Calculations on a sheet of HfPt2Se3Te3 [Cm] (2 layers) with rVV10 yield an energy of cleavage of 0.5 J m-2.
With MACE-MPA-0+D3(BJ) (machine-learned potential), we obtain for a two-dimensional crystal of YSiTe3 [P-31m] (2 layers) an energy of cleavage of 0.4 J m-2.
With PET-MAD-S 1.6+D3(BJ) (machine-learned potential), we obtain for a sheet of CaPS3 [R-3] (3 layers) an energy of cleavage of 0.3 J m-2.
With vdW-DF2, we obtain for a two-dimensional crystal of ordered WSe0.5Te1.5 [P21/m] (1 layer) an energy of cleavage of 0.3 J m-2.